DFT results

compound, symmetry, system, method, remark, ΔE_sub [eV]
triclinic magnesium molybdenum sulfide (MgMo3S4), "P-1, #2", "Se_S defect (site 3 of 4), substitution level 1/16", r²SCAN, -, 0.40
tetragonal gold oxide (AuO), "I4_1/a, #88", "S_O defect, substitution level 1/16", DFT-LDA, doubtful: it includes the strain energy of another functional's geometry, 0.42
orthorhombic BaAu2GeTe4, "I222, #23", "Si_Ge defect, substitution level 1/4", GGA-PBEsol, -, -0.09
cubic Ti-Mo compound TiMo3, "Fm-3m, #225", "Sc_Ti defect, substitution level 1/8", r²SCAN, -, 1.12
rhombohedral Cd3HgS2Se2, "R3m, #160", "Li_Hg defect, substitution level 1/4", PET-MAD-S 1.6 (machine-learned potential), -, -1.58
Chevrel-phase Mo3Se4, -, "C_Se defect (3-fold site), substitution level 1/16", HSE, -, 2.79
tetragonal tantalum niobium germanide (TaNb2Ge2), "P4/mbm, #127", "As_Ge defect, substitution level 1/12", r²SCAN, -, 0.18
L12 titanium trialuminide, -, "Si_Al defect, substitution level 1/48", TM, doubtful: it includes the strain energy of another functional's geometry, 0.14
orthorhombic strontium calcium iron oxide (Sr3CaFe4O12), "Amm2, #38", "K_Sr defect (site 3 of 3), substitution level 1/6", OFR2, doubtful: it includes the strain energy of another functional's geometry, 4.06
V2W3C2N3, P3m1, "O substituting for N (next to 6 W), 1 in 12", HSE, -, 0.72
cubic sodium tetraselenophosphate, "I-43m, #217", "Te_Se defect, substitution level 1/16", SevenNet-l3i5 (machine-learned potential), -, 0.49
tetragonal TiNbSi2As2, "P4mm, #99", "Mo_Ti defect, substitution level 1/4", GGA-PBEsol, -, 0.83
triclinic cadmium mercury zinc sulfide (CdHgZnS3), "P1, #1", "Li_Zn defect, substitution level 1/4", rev-vdW-DF2, -, -0.16
stannite CZTS, -, "Hg_Cu defect, substitution level 1/8", DFT-LDA, doubtful: it includes the strain energy of another functional's geometry, 0.66
tetragonal hafnium nickel silicide (HfNi2Si2), "I4/mmm, #139", "K_Hf defect, substitution level 1/5", GGA-PBEsol, -, 4.08
beta-strontium orthosilicate, "P2_1/c, #14", "Nb_Si defect, substitution level 1/4", AM05, doubtful: it includes the strain energy of another functional's geometry, 3.54
cubic Pt-Cu compound PtCu3, "Pm-3m, #221", "Ag_Pt defect, substitution level 1/8", MACE-MPA-0 (machine-learned potential), -, 0.80
tetragonal Ti2Mn2IrCoGe2, "P-4m2, #115", "Au_Co defect, substitution level 1/4", BEEF-vdW, doubtful: it includes the strain energy of another functional's geometry, 2.14
tetragonal Zr-Pt-In compound ZrPtIn5, "P4/mmm, #123", "Al_In defect (11-fold site), substitution level 1/20", r²SCAN, -, -0.25
antiperovskite La3InO, Pm-3m, "Cd substituting for In, 1 in 8", DFT-LDA, doubtful: it includes the strain energy of another functional's geometry, 0.78
monoclinic Bi2InS4I, "C2/m, #12", "As_S defect (next to 1 Bi and 2 In), substitution level 1/24", r²SCAN, -, 2.17
YSI, -, "Se_S defect in a sheet, substitution level 1/12", r²SCAN, -, 0.47
marcasite-type ruthenium dinitride, -, "B_N defect, substitution level 1/16", r²SCAN, -, 0.19
monoclinic Y4PSe2S, "P2/m, #10", "As_P defect, substitution level 1/4", rVV10, doubtful: it includes the strain energy of another functional's geometry, 0.53